When polar Pca2₁ HfO₂ with cation-site Sc and anion-site H fractions of 3.12% and 1.56% respectively (stress-free, one quasi-random Hf31ScO63H cell, uniform polarization reversal with the polar and spacer layers swapping roles) is calculated with GGA-PBEsol (remark: not checked against measurements; another path to the same state is lower), the switching barrier E_b is 94.8 meV per formula unit.

We ran GGA-PBEsol on polar orthorhombic Hf₀.₅Zr₀.₅O₂ (space group 29) with cation-site Sr at 6.25% and compensating O vacancies on 3.12% of the O sublattice ((001) film at -2% biaxial strain, one quasi-random Hf15Zr15Sr2O62 cell, lowest unconstrained path found for polarization reversal in 32 formula units) (remark: not checked against measurements; the path passes a structure below both polar states) and found that its switching barrier E_b is 12.4 meV per formula unit.

When polar orthorhombic ZrO₂ (space group 29) with cation-site In at 6.25% and compensating O vacancies on 1.56% of the O sublattice ((111) film at 0% biaxial strain, one quasi-random Zr30In2O63 cell, uniform polarization reversal with the polar and spacer layers swapping roles) is calculated with r2SCAN+rVV10 (remark: not checked against measurements), the switching barrier E_b is 35.1 meV per formula unit, the reaction energy of polarization switching, E_final − E_initial, without dopant rearrangement is 9.6 meV per formula unit, the switched charge density along c divided by two (P_s) is 49.6 μC/cm² and the out-of-plane spontaneous polarisation is 28.9 μC/cm².

When wurtzite ZnO with Cd on 8.33% of the cation sites ((0001) film at -2% biaxial strain, one quasi-random Zn44Cd4O48 cell, uniform polarization reversal through the layered hexagonal structure) is calculated with GGA-PBEsol (remark: not checked against measurements), the switching barrier E_b is 319.5 meV per formula unit, the reaction energy of polarization switching, E_final − E_initial, without dopant rearrangement is 0.0 meV per formula unit and the switched charge density along c divided by two (P_s) is 92.4 μC/cm².